Simulation summary

Within PBEsol+DMFT at 600 K, paramagnetic, inverse spinel diiron nickel tetraoxide (space group Imma) (double counting: following, kelvin: 600) is found to have a band gap of the paramagnetic state from DMFT of 4.2 eV, a largest PM-state long-lived site magnetic moment along one axis calculated with DMFT of 4.7 Bohr magnetons and a maximum root-mean-square z component of the instantaneous local moment in DMFT of 4.76 Bohr magnetons.